ordered SrZnGe₀.₅Sn₀.₅ (P-6m2, No. 187) / r²SCAN / lowest Γ-point phonon frequency excluding acoustic modes (imaginary reported as negative) 65.91 cm⁻¹
ordered Mg₀.₄Cd₀.₂Zn₀.₄S (R3m, No. 160) / HSE / lattice parameter a 3.967 Å / c 48.68 Å / calculated density 3.395 g/cm³ / avg. NN distance rNN 2.404 Å